Simulation summary

r2SCAN+rVV10 run on unsaturated bond on a Ga atom bonded to three N atoms, close to the interface of SiO₂ on the polar faces of GaN, 0.7 Å into the GaN from interface 1, the Ga face, (0001), of GaN against SiO2, total charge 0, reaction: among the atoms of Ga-F + H2O, a step that breaks Ga-F, Ga-O and Ga-O and forms Ga-O, Ga-O and Ga-F (remark: one path at one site in one model; not checked against measurements) finished: E(initial) w.r.t. isolated passivated site (q = 0) + gas-phase H₂O = -0.40 eV, ΔE of the final state (reference: passivated site alone at q = 0 and free H₂O) = -1.86 eV
DFT-HSE06 run on germanium dangling bond with two Ge neighbors and one O neighbor, near the interface between Ge(001) and HfO₂, 0.4 Å into the Ge from interface 2, the lower (001) face of Ge against HfO2, total charge 0, reaction: Ge-H + H2O → Ge-OH + H2 (remark: one path at one site in one model; an end point may not be fully relaxed; may include a change elsewhere in the stack; the path dips below its start; not checked against measurements) finished: E(initial) w.r.t. isolated passivated site (q = 0) + gas-phase H₂O = 0.13 eV
DFT-HSE06 run on a Ga dangling bond (backed by three N) near the interface of SiO2 on the polar faces of Al0.25Ga0.75N, 0.6 Å into the Al0.25Ga0.75N from interface 1, the metal face, (0001), of Al0.25Ga0.75N against SiO2, total charge 0, reaction: among the atoms of Ga-H + H2O, a step that breaks Ga-H and O-H and forms Ga-O and H-H (remark: one path at one site in one model; not checked against measurements) finished: E(initial) w.r.t. isolated passivated site (q = 0) + gas-phase H₂O = -2.11 eV, ΔE of the final state (reference: passivated site alone at q = 0 and free H₂O) = -1.02 eV